DFT results

When CsTa4S8 (cesium tantalum sulfide) in R-3m is calculated with r²SCAN+rVV10, the λ_dip (reflectance) is 450 nm and the reflectance at the dip minimum is 12 %.
We ran r2SCAN on Sc2AuGa2 intermetallic in P4/mbm and found that its λ_dip (reflectance) is 580 nm and its reflectance at the dip minimum is 46 %.
We ran r²SCAN+rVV10 on PdSnBi intermetallic in F-43m and found that its λ_dip (reflectance) is 610 nm and its reflectance at the dip minimum is 61 %.
We ran r2SCAN on SrYAgSn intermetallic in F-43m and found that its λ_dip (reflectance) is 680 nm and its reflectance at the dip minimum is 46 %.
When Y2Zn2Se (yttrium zinc selenide) in R-3m is calculated with r2SCAN, the λ_dip (reflectance) is 510 nm and the reflectance at the dip minimum is 31 %.
We ran r2SCAN on Sr2MgZn3Ga4 intermetallic in P-4m2 and found that its λ_dip (reflectance) is 600 nm and its reflectance at the dip minimum is 48 %.
When Y2MgTe3 (yttrium magnesium telluride) in R-3c is calculated with r²SCAN+rVV10, the λ_dip (reflectance) is 540 nm and the reflectance at the dip minimum is 14 %.
We ran r2SCAN on ScRu2Si2 in I4/mmm and found that its λ_dip (reflectance) is 470 nm and its reflectance at the dip minimum is 39 %.